LAK run on PdPtSiGe (Pmc2_1) (remark: doubtful: it includes the strain energy of another functional's geometry) finished: formation enthalpy = -0.38 eV per atom
r2SCAN run on RuIr5 (C2/m), (010) surface, 16.2 Å film finished: electron work function = 4.85 eV
PBEsol run on PdCo2S4 (Fd-3m) finished: average volume per atom = 15.0 A^3/atom
r2SCAN+rVV10 run on CrTiHfN3(0 1 0) surface (Imm2), 8.6 Å film finished: theoretical band-gap energy = 0.00 eV
optB88-vdW run on HfOTe(11-20) surface (P3m1), 8.8 Å film finished: theoretical smallest valence-to-conduction band gap at the same k-point = 1.212 eV
optB88-vdW run on ordered MoS0.5Se1.5 (P-1), neutral selenium-site vacancy (site 3 of 3), 24-atom cell, from the pure elements (remark: doubtful: it includes the strain energy of another functional's geometry) finished: formation energy E_f = 2.89 eV
PBE+D3(BJ) run on TlGaSeTe (P-3m1) finished: electronic density of states near the Fermi level (within about 0.2 eV) = 0.138 states/eV per atom
PBEsol run on ordered Ta0.5Nb0.5C (R-3m), tantalum-site manganese, 1 in 7 finished: energy of substitution = 2.49 eV
PBE run on fcc Co, substitutional gold dopant, 1 in 27 (remark: doubtful) finished: total spin magnetic moment of the cell = 42.9 μ_B
LDA run on HfSSe (P3m1) finished: formation enthalpy = -1.52 eV per atom
vdW-DF-C09 run on spinel Hf3N4 finished: effective mass of electrons = 0.24 m_0
GFN1-xTB (tight binding) run on NbWMo2S8 (P3m1), neutral tungsten-on-molybdenum antisite defect (site 2 of 2), 36-atom cell finished: electronic density of states near the Fermi level (within about 0.4 eV) = 0.237 states/eV per atom